Calculated properties

r²SCAN run on Ba7Pd2In2 [Cmmm, No. 65] finished: colour CIELAB (L*) = 70, colour CIELAB (a*) = 4, colour CIELAB (b*) = 3, colour CIELAB (C*) = 4
r²SCAN run on Ca2(O2)F5 [Cmmm, No. 65] finished: hole mass (along c) = 3.9 m_e
r2SCAN+rVV10 run on BaCuSiTe3 [Pc] finished: volume = 31.0 Å³/atom
r2SCAN+U run on Li2YUF8 [I-4, No. 82] finished: mean Bader basin volume (Li) = 3.1 Å³, mean Bader basin volume (Y) = 11.7 Å³, mean Bader basin volume (U) = 18.4 Å³, mean Bader basin volume (F) = 14.7 Å³